Simulation summary

With r2SCAN, we obtain for a neutral Cl vacancy defect (Vac_Cl) in Cl₄Cs₂I₂Mo (I4/mmm) (36-atom supercell, elemental reference states) an E_form of 1.68 eV.

Calculations on a (010) slab of Cu₇Ni₃ (C2/m) (5.3 Å slab) with PBEsol yield a D(E) averaged from about 0.2 eV below to about 0.2 eV above EF of 1.109 states/eV per atom.

Calculations on AlW (P4/nmm) with SOGGA yield a formation energy per atom of -0.09 eV per atom.

Calculations on TaSn3Te6Se2 (Pm) with rev-vdW-DF2 yield a formation energy per atom of -0.21 eV per atom.

With PBEsol, we obtain for an As substitutional on W (As_W) in D019 Ir₃W (sublattice concentration 1/6) a D(E) averaged from about 0.4 eV below to about 0.4 eV above EF of 0.553 states/eV per atom.

With r2SCAN, we obtain for La2Au4Ag3 (Fmmm) a formation energy per atom of -0.54 eV per atom.

Calculations on a neutral Ir vacancy defect (Vac_Ir) in Al₆Cu₂IrRu₃ (P4/mmm) (48 atoms per supercell) with r2SCAN+SOC yield a D(E) averaged from about 0.4 eV below to about 0.4 eV above EF of 0.454 states/eV per atom.

With PET-OMat-S (machine-learned potential), we obtain for YFeCrSi2 (I-4m2) (remark: without LO-TO splitting) a maximum zone-center phonon frequency (no LO-TO splitting) of 407 cm-1.

With mBEEF, we obtain for a (010) slab of C₃Mo₂Ta₂ (C2/m) (7.7 Å slab) a vacuum work function of 3.96 eV.

Calculations on Al5NAs3Sb (Cm) with PET-OMAD-S (machine-learned potential) yield a mean atomic volume of 20.7 Å³/atom.

Calculations on a neutral Ag vacancy in Ba4Ag2Ga (R-3m) (28-atom cell) with r2SCAN yield a D(E) averaged from about 0.4 eV below to about 0.4 eV above EF of 0.782 states/eV per atom.

Calculations on Hf₂Se₆Sn (P-31m) with TASK yield a calculated smallest valence-to-conduction band gap at the same k-point of 1.296 eV.